DFT results

compound & space group & system & functional & remark & result \\
\hline
tetragonal Ba$_{2}$AuZn$_{4}$Ga$_{3}$ & P$\bar{4}$m2, tetragonal & - & r2SCAN meta-GGA & - & quadrupole coupling size (Au) 361 MHz; highest NQR line (Au) 180 MHz \\
orthorhombic VMn$_{2}$Pd$_{6}$ & Fmmm, orthorhombic & - & r2SCAN+SOC & - & magnetic anisotropy constant 0.027 MJ/m³; magnetic anisotropy energy 0.0074 meV per magnetic atom \\
tetragonal Fe$_{3}$NiAl$_{4}$ & P4/mmm, tetragonal & - & r2SCAN+SOC & - & magnetic anisotropy constant -0.58 MJ/m³; magnetic anisotropy energy -0.12 meV per magnetic atom \\
orthorhombic SrSnO$_{3}$ (strontium stannate) & Imma, orthorhombic & Sn monovacancy (VSn), at the chemical potential limit most favorable to the defect & r2SCAN with HSE06 band edges & The perfect crystal gains by a distortion that a defect or a carrier set off in another calculation, so it is probably unstable at 0 K, and these numbers are for the undistorted form & formation energy with Fermi level in mid gap 6.42 eV \\
rhombohedral BaIrAl$_{2}$ & R3m, rhombohedral & - & r2SCAN meta-GGA & - & quadrupole coupling size (Ir) 566 MHz; highest NQR line (Ir) 283 MHz \\
rhombohedral NaSr$_{3}$PdO$_{6}$ & R$\bar{3}$c, rhombohedral & - & HSE06 hybrid DFT & - & calculated band gap 0.38 eV \\
Li2MnV(PO4)2 & P21/m & - & r2SCAN+SOC & - & orbital moments (spins along [1 0 0.29], Mn) 0.002 μB; orbital moments (spins along [1 0 0.29], V) -0.028 μB; orbital moments (spins along [1 0 −0.70], Mn) 0.002 μB; orbital moments (spins along [1 0 −0.70], V) -0.028 μB \\
ZnLi2GeS4 & Pc, No. 7 & - & r2SCAN meta-GGA & - & rms displacement at 298 K (Li, a) 0.144 Å; rms displacement at 298 K (Li, b) 0.142 Å; rms displacement at 298 K (Li, c) 0.141 Å; rms displacement at 298 K (Zn, a) 0.113 Å; rms displacement at 298 K (Zn, b) 0.112 Å; rms displacement at 298 K (Zn, c) 0.115 Å \\
rhombohedral AlN (aluminum nitride) & R3m, rhombohedral & - & r2SCAN meta-GGA & - & hole polaron mass 4.0 m_e \\
monoclinic Pd$_{6}$AuSn & C2/m, monoclinic & 197Au Mössbauer spectroscopy & r2SCAN meta-GGA & - & quadrupole splitting (Au) -0.06 mm/s; field gradient Vzz (Au) -0.53 ×10²¹ V/m²; field gradient's asymmetry (Au) 0.56 \\
monoclinic BaIn$_{2}$O$_{4}$ & P2$_{1}$/c, monoclinic & native Ba interstitial (Ba$_{\mathrm{i}}$), at the chemical potential limit most favorable to the defect & r2SCAN with HSE06 band edges & further charges may be stable & formation energy with Fermi level in mid gap 1.94 eV \\
monoclinic Ba$_{2}$Ni$_{2}$Zn & C2/m, monoclinic & - & r2SCAN+rVV10 & - & field gradient Vzz (Ba) -7.27 ×10²¹ V/m²; field gradient's asymmetry (Ba) 0.48; quadrupole coupling size (Ba) 41.5 MHz; highest NQR line (Ba) 21.5 MHz; field gradient Vzz (Ni) 4.94 ×10²¹ V/m²; field gradient's asymmetry (Ni) 0.02 \\